Computed values

## Ca-Hf-Zn compound CaHf4Zn5 (P4/mmm, No. 123), (110) face, 9.4 Å thick layer
r2SCAN+SOC results
work function: 3.91 eV

## LiGaSi (F-43m), (110) surface, 4.1 Å film
PBEsol results
work function: 3.47 eV